HSE12 predicts that CsAgO2 (space group Pmmm) (remark: doubtful) has a directionally averaged hole effective mass (harmonic mean) of 1.933 m_e.

HSE06 gives orthorhombic CaPdSi3 (space group #65) a ΔEf of -0.51 eV per atom.

r²SCAN+rVV10 gives rhombohedral As2CrSe6 (space group #146) (ε_biax = +0.8% in the (0001) plane) a net magnetic moment μ of 0.22 μB/atom.

rVV10 predicts that monoclinic C5H8Te3 (space group #15) (at 6 GPa) has a mean atomic volume of 11.6 Å^3/atom.